Computed values

Within transition-state theory on ωB97M-V//r2SCAN+rVV10, the reaction O-H* + HfCp(OMe)3 → O-Hf(C5H5)(OMe)2* + MeOH (HfCp(OMe)3 = (cyclopentadienyl)trimethoxohafnium) at a full inhibitor layer of bis(dimethylamino)dimethylsilane (bound by SiMe2(NMe2)2 + H* → SiC4H12N* + C2H7N; 1.7 per nm²) on amorphous HfO2 with 6.7 OH per nm² (1.19 nm² cell, gas at 10 Pa) (remark: not checked against measurements; from a constrained structure, not a true saddle; includes a rearrangement of the surface; one patch of a glass that a learned potential made; the top may be a constrained point on the way into the layer; with estimated vibrations) is found to have a log10(k/s⁻¹) from the adsorbed state at 250 °C of 1.3.